{"formula": "Au2O3 (gold sesquioxide)", "sg": "Fdd2, No. 43", "case": "(010) surface, 6.4-Å-thick slab", "xc": "r2SCAN", "conduction band minimum below the vacuum level [eV]": 6.36}
{"formula": "MgO (magnesium monoxide)", "sg": "Fm-3m, No. 225", "case": "(110) surface, 14.9-Å-thick slab", "xc": "HSE06@PBE", "calculated bandgap energy [eV]": 3.73, "experiment": "bulk MgO (Fm-3m): band gap 7.67 eV (ground-state structure, not zinc-blende)"}
{"formula": "As2Se3 (diarsenic triselenide)", "case": "neutral vacant selenium site (site 2 of 3) in a sheet, 30-atom simulation cell", "xc": "LDA", "conduction band minimum below the vacuum level [eV]": 4.77}
{"formula": "NbTi3Si4", "sg": "Pmmm, No. 47", "case": "neutral antisite silicon on the titanium sublattice (site 1 of 3), 32-atom simulation cell", "xc": "PBEsol", "average displacement of first-nearest-neighbor atoms away from the defect site [Å]": 0.019, "maximum change in position of a host atom [Å]": 0.235}
{"formula": "Cu3Sn", "case": "(0001) slab, about 9 Å thick, with rhodium in place of the outermost tin", "xc": "PW91", "remark": "doubtful", "electronic density of states near the Fermi level (within about 0.2 eV) [states/eV per atom]": 0.347}
{"formula": "TiNiGe2", "sg": "Pmn21, No. 31", "case": "(100) surface, 7.7-Å-thick slab", "xc": "r2SCAN", "surface energy [J/m^2]": 1.21}
{"formula": "WCrSi4", "sg": "Cmmm", "case": "(100) surface, 6.6 Å film", "xc": "PBE", "remark": "doubtful", "workfunction [eV]": 4.43}
{"formula": "α-trisilicon tetranitride", "case": "substitutional germanium on the nitrogen site (site 2 of 4), 1 of 16 replaced", "xc": "revTPSS", "remark": "doubtful: the moment doesn't fit the electron count, so bands are partly filled on this k-mesh", "total spin moment ms of the cell [μB]": 0.500, "maximum spin magnetic moment on a single atom [μB]": 0.157}
{"formula": "TiTaRe2", "sg": "Fm-3m, No. 225", "xc": "PBE", "cell volume per atom [Å3/atom]": 15.8}
{"formula": "W3MoS2O6", "sg": "Cm, No. 8", "xc": "PBE+D3(BJ)", "mass per unit volume [g/cm3]": 8.380, "mean NN distance [Å]": 2.096, "a-axis length [Å]": 22.56, "b lattice parameter [Å]": 2.909, "c [Å]": 4.991, "cell angle beta (conventional cell) [degrees]": 102.2}
{"formula": "PdTe2 (palladium ditelluride)", "sg": "Pa-3, No. 205", "case": "(111) surface, 7.6-Å-thick slab", "xc": "PBEsol", "workfunction [eV]": 4.86}
{"formula": "MnS (manganous sulfide)", "sg": "Fm-3m, No. 225", "xc": "LDA", "net spin moment [μB/atom]": 1.69}